* RuFe₃C₄ (R3, No. 146), -2.25% isotropic strain within the (112̄0) plane: PET-OMAD-S (machine-learned potential) energy relative to the unstrained cell 13.79 meV/atom, mean in-plane stress, positive in tension -11.66 GPa